Calculated properties

At the HSE06 level, N on O's site next to Si on Al's site in α-Al2O3 (space group R-3c) (charge -1, spin 1/2, about C1 symmetry) (remark: this charge is never the stable one) shows a net spin on all the Al atoms of 0.04 electrons, a net spin on all the N atoms of 0.04 electrons, a net spin on all the O atoms of 0.39 electrons and a net spin on all the Si atoms of 0.53 electrons. According to HSE06, C on N's site next to Hf on Al's site in wurtzite AlN (space group P63mc) (charge -1, spin 1/2, about Cs symmetry) has a net spin on all the Al atoms of 0.40 electrons, a net spin on all the C atoms of 0.02 electrons, a net spin on all the Hf atoms of 0.28 electrons and a net spin on all the N atoms of 0.30 electrons.